Task: estimate the r2SCAN+D4 result for the (10-10) surface of Mg2ZnO3 (space group P-3m1) (10.4 Å film) (remark: doubtful: it includes the strain energy of another functional's geometry).
Answer: surface energy 3.05 J/m²

Task: estimate the PBE+D3 result for the NaIn₂ (101̄1) surface (space group P6/mmm, no. 191) (11.1 Å film) (remark: doubtful: it includes the strain energy of another functional's geometry).
Answer: surface energy 0.52 J/m²

Q: What does DFT (PBE) give for the ZrGa2-type TiAl₂ (100) surface (7.9 Å film)?
A: The surface energy is 1.74 J/m².

Task: estimate the DFT (PBEsol) result for the In₂PSb (112̄0) surface (space group P3m1, no. 156) (4.4 Å film).
Answer: surface energy 0.37 J/m²

Task: estimate the PET-MAD-S 1.6 (machine-learned potential) result for the LiAg₃Br₄ (010) surface (space group C2/m, no. 12) (8.2 Å film).
Answer: surface energy 0.20 J/m²

Task: estimate the WC result for the TiSiC₂ (112̄0) surface (space group P3m1, no. 156) (8.0 Å film) (remark: doubtful: it includes the strain energy of another functional's geometry).
Answer: surface energy 2.23 J/m²

Q: What does revTPSS give for the SiO₂ (100) surface (space group P2₁, no. 4) (4.4 Å film) (remark: doubtful: it includes the strain energy of another functional's geometry)?
A: The surface energy is 0.53 J/m².
In experiments on SiO2 (phase not stated), the mean surface energy is 0.3 J/m².

Q: What does DFT (PBEsol) give for the Pt₂GeSi (010) surface (space group Pmc2₁, no. 26) (18.0 Å film)?
A: The surface energy is 1.94 J/m².

Q: What does DFT (PBE) give for the Sc₂InGaO₆ (101̄0) surface (space group P3̄m1, no. 164) (11.7 Å film) (remark: doubtful: it includes the strain energy of another functional's geometry)?
A: The surface energy is 0.78 J/m².

Task: estimate the PET-OMat-S (machine-learned potential) result for the (11-20) surface of SrLaGe4 (space group P6/mmm) (6.6 Å film).
Answer: surface energy 0.51 J/m²

Q: What does DFT (r2SCAN) give for the VCoSi (110) surface (space group F4̄3m, no. 216) (3.8 Å film)?
A: The surface energy is 2.80 J/m².

Task: estimate the DFT (PBE) result for the In₂TeS (110) surface (space group Pmn2₁, no. 31) (7.8 Å film) (remark: doubtful: it includes the strain energy of another functional's geometry).
Answer: surface energy 0.09 J/m²

Q: What does PET-OMat-S (machine-learned potential) give for the (11-20) surface of LaI (space group P63/mmc) (8.0 Å film)?
A: The surface energy is 0.49 J/m².

Task: estimate the DFT-LDA result for the (110) surface of ZnO (space group F-43m) (6.5 Å film) (remark: doubtful: it includes the strain energy of another functional's geometry).
Answer: surface energy 1.11 J/m²

Task: estimate the DFT-LDA result for the zinc-blende HgSe (110) surface (space group F4̄3m, no. 216) (6.5 Å film) (remark: doubtful: it includes the strain energy of another functional's geometry).
Answer: surface energy 0.32 J/m²

Task: estimate the revPBE result for the TaSi₂ (001) surface (space group I4/mmm, no. 139) (12.2 Å film) (remark: doubtful: it includes the strain energy of another functional's geometry).
Answer: surface energy 1.89 J/m²